Within DFT-HSE06, Al5As2P3 (R3m) is found to have a ΔE_f of -0.69 eV/atom.
Cu4Ta3NbO12 (copper tantalum niobium oxide) (C2) was studied in DFT-HSE06, where its ΔE_f equals -2.17 eV/atom.
Mg7S3SeTe3 (R3m) was studied in PET-OMat-S (machine-learned potential), where its ΔE_f equals -1.11 eV/atom.
Within DFT-HSE06, Ga2Ag2TeS3 (C2) is found to have a ΔE_f of -0.56 eV/atom.
AuCuGa2O4 (gold copper gallium oxide) (P-6m2) was studied in r2SCAN+D4, where its ΔE_f equals -1.48 eV/atom.
Ca2LiNaAsP (Pm) ((2,2) superlattice) was studied in PET-OMat-S (machine-learned potential), where its ΔE_f equals -0.90 eV/atom.
Within r2SCAN+SOC, intermetallic IrCu2Al4 (Cmmm) is found to have a ΔE_f of -0.52 eV/atom.
NbTaCN (P31m) was studied in DFT (LDA) (remark: doubtful: it includes the strain energy of another functional's geometry), where its ΔE_f equals -0.88 eV/atom.
Within DFT-r2SCAN, In7As2Sb5 (R3m) is found to have a ΔE_f of -0.26 eV/atom.
CdCu2SiS2TeSe (P1) was studied in DFT-r2SCAN, where its ΔE_f equals -0.48 eV/atom.
Within PET-MAD-S 1.6 (machine-learned potential), Ti2Si3C5 (P3m1) is found to have a ΔE_f of -0.29 eV/atom.
YAgNiGe2 (I-4m2) was studied in OFR2 (remark: doubtful: it includes the strain energy of another functional's geometry), where its ΔE_f equals -0.48 eV/atom.
Al4SbN3 (P21) was studied in MS1, where its ΔE_f equals -0.82 eV/atom.
Ag4HClBr2 (P2/m) was studied in SOGGA, where its ΔE_f equals -0.23 eV/atom.
Experiment gives CaAl2O4 (amorphous) a formation enthalpy of -550 kcal/mol, or -3.41 eV/atom. CaAl2O4 (monocalcium aluminate) (Cmcm) was studied in MACE-MPA-0 (machine-learned potential), where its ΔE_f equals -3.09 eV/atom.
Experimentally, TiSe (phase not stated) has a formation enthalpy of -222 kJ/mol (298.15 K, provisional value, uncertainty 42 kJ/mol, phase homogeneity range uncertain, calorimetry). TiSe (titanium monoselenide) (Pnma) was studied in MACE-MPA-0 (machine-learned potential), where its ΔE_f equals -1.11 eV/atom.
Within DFT-PBEsol, Zr3N2S (P63/mmc) is found to have a ΔE_f of -1.85 eV/atom.
Within SevenNet-0 (machine-learned potential), La2Pd2PBiO2 (P4mm) (remark: doubtful: it relaxed to a cell whose proportions differ from the given one's by over 8%) is found to have a ΔE_f of -1.81 eV/atom.
Within DFT-PBEsol, intermetallic TaCoNi (Imma) is found to have a ΔE_f of -0.27 eV/atom.
Within rev-vdW-DF2, SrCaCu2Si2 (strontium calcium copper silicide) (P4mm) is found to have a ΔE_f of -0.37 eV/atom.
intermetallic Y2WMo (P4mm) was studied in PET-OMat-S (machine-learned potential), where its ΔE_f equals 0.19 eV/atom.
Within DFT-PBEsol, GaIn4As3Sb2 (Cm) is found to have a ΔE_f of -0.14 eV/atom.
MgScCuTe3 (P21/m) was studied in DFT-HSE06 (remark: doubtful: it includes the strain energy of another functional's geometry), where its ΔE_f equals -0.92 eV/atom.
Within DFT-r2SCAN, CdSn2Se3 (cadmium tin selenide) (P-3m1) is found to have a ΔE_f of -0.48 eV/atom.